DFT (PBEsol) predicts that CaLaTeSe (P4mm) (2 + 2 superlattice) has a mean atomic volume of 29.3 A^3/atom. rev-vdW-DF2 gives monoclinic ordered Zr0.5Ti0.5Cl2Br2 (P2, #3) (superlattice with a 1 + 1 repeat) a mean atomic volume of 28.5 A^3/atom. PET-MAD-S 1.6 (machine-learned potential) gives rhombohedral ordered Hf2In0.5Ga0.5C (R-3m, #166) (superlattice with a 2 + 2 repeat) a mean atomic volume of 16.8 A^3/atom. PET-OMat-S (machine-learned potential) gives TiMoMgC (P63mc) a mean atomic volume of 14.8 A^3/atom.